* ZnTe (space group F-43m) doped with Na to 1.1×10²¹ cm⁻³ (6.25% substitution of Zn), non-SOC calculation, ordered array of charge-neutral dopants, undoped r2SCAN+rVV10 cell parameters: LAK on r2SCAN geometries (remark: not checked against measurements) Fermi velocity relative to that of the undoped band, corrected for supercell zone folding 0.86, spectral weight of the unfolded band at the Fermi surface 80 %, proportion of the band's wavefunction weight on Na sites at E = EF 0.3 %, replaced-atom character of the undoped band at the Fermi surface 1.2 %